Simulation summary

Calculations on Cs1 In1 Se1 Te1 (Fmmm) with GGA-PBEsol yield a calculated smallest direct gap of 1.494 eV.